Within optB88-vdW, substitutional La on the Ca site (La_Ca) (5-fold site) in Ca2Mg4AsN3 in P1 (1 in every 6 substituted) is found to have a total spin moment ms of the cell of 0.926 Bohr magnetons and a maximum local spin moment of 0.102 Bohr magnetons.

The (11-20) surface of GaAlNAs in P3m1 (3.6 Å film) was studied in optB88-vdW, where its electron affinity (EA) equals 3.5 eV.

A neutral Pt monovacancy (V_Pt) (site 3 of 4) in PtSSe in P3m1 (relative to the pure elements, supercell of 36 atoms) was studied in rev-vdW-DF2 (remark: doubtful: it includes the strain energy of another functional's geometry), where its defect formation energy equals 2.4 eV.

The (110) surface of γ-TiAl in P4/mmm (4.0 Å film) was studied in PBE, where its work function equals 3.9 eV.

TaSiC2 (11-20) in R3m (d_slab = 8.0 Å) was studied in rev-vdW-DF2, where its work function equals 4.4 eV.

A neutral Fe monovacancy (V_Fe) in niobium iron antimonide half-Heusler (periodic cell with 24 atoms) was studied in r2SCAN, where its total spin moment ms of the cell equals 2.001 Bohr magnetons and its maximum local spin moment equals 0.453 Bohr magnetons.

Li2Cr3TeO8 in R-3m was studied in PBEsol, where its unit-cell parameter a equals 5.872 Å and its length of lattice vector c equals 15.16 Å.

ordered TiV2Ta0.5Nb0.5Si4 in Amm2 was studied in r2SCAN (remark: doubtful: it includes the strain energy of another functional's geometry), where its E_mix (ref. TiV2NbSi4 and TiV2TaSi4, both Pmm2) equals 1.784 meV atom⁻¹.